## monoclinic Mg₅ZnO₆(100) surface (C2/m), 12.8 Å thick film
PBEsol results
remark: doubtful: it includes the strain energy of another functional's geometry
surface formation energy: 1.1 J m-2

## monoclinic MgZnCdO₃ (Cm)
PBE results
cell volume per atom: 14 A^3/atom

## tetragonal IrPd (P4/mmm)
PBEsol results
calculated density: 17.42 g/cc
mean NN distance: 2.716 Å
average bond length from Pd to its 12 closest atoms: 2.720 Å
average bond length from Ir to its 12 closest atoms: 2.720 Å

## In2AlSbAs2 (P3m1), neutral Sb-on-Al antisite, 24-atom cell, from the pure elements
PBEsol results
remark: doubtful
defect formation enthalpy ΔHf: 1.6 eV

## hexagonal ordered In₀.₅Ga₀.₅Te (P6̄m2), lead-for-indium substitution (Pb_In), 1 of 8 replaced
LDA results
remark: doubtful: it includes the strain energy of another functional's geometry
substitution energy: 1.0 eV

## monoclinic ordered In₀.₄Ga₀.₆As(100) surface (C2), 9.2 Å thick film
MACE-MPA-0 (machine-learned potential) results
surface formation energy: 0.7 J m-2

## delafossite CuInO2 (R-3m), neutral In vacancy, 28-atom cell
PBEsol results
average nearest-neighbor outward relaxation at the defect site: 0.252 Å
displacement d_max of the most displaced host atom: 0.255 Å

## orthorhombic Lu₂InAl₂As(010) surface (Amm2), 4.2 Å thick film
PBE results
surface formation energy: 1.0 J m-2

## Y5In3O12 (P1)
r2SCAN results
remark: doubtful
orientationally averaged effective hole mass (harmonic average): 3.980 m_0

## orthorhombic ordered Ga₀.₈Al₀.₂P(100) surface (Imm2), 3.9 Å thick film
PET-MAD-S 1.6 (machine-learned potential) results
surface formation energy: 0.7 J m-2

## cubic AgSe₃ (Im3̄m)
PBE results
remark: doubtful
DOS near EF (about ±0.4 eV): 0.514 states/eV per atom

## orthorhombic Ge₂Si (Pmn2₁), tin-for-germanium substitution (Sn_Ge) (next to 3 Ge and 1 Si), 1 of 16 replaced
LAK results
remark: doubtful: the k-points may have missed a band edge, or a crossing of bands
calculated largest Eg near the Fermi energy: 0.945 eV
calculated HOMO-LUMO gap: 0.945 eV

## rhombohedral ZnSiN₂(112̄0) surface (R3m), 9.2 Å thick film
HSE06@PBE results
valence band maximum below the vacuum level: 6.4 eV

## hexagonal ordered Nb₀.₅Ta₀.₅MoS₄ (P6̄m2), neutral hydrogen interstitial (Hᵢ), 36-atom simulation cell
PBE+D3(BJ) results
displacement d_max of the most displaced host atom: 0.036 Å

## orthorhombic ordered Si₀.₅Ge₀.₅O₂ (C222₁)
RPBE results
cell volume per atom: 15 A^3/atom

## triclinic In₂Ga₄P₂SbAs₃ (P1)
r2SCAN results
orientationally averaged effective hole mass (harmonic average): 0.117 m_0
enthalpy of mixing ΔH_mix from the Imm2 end members InGa₂PAs₂ and InGa₂PSb₂: 10.46 meV per atom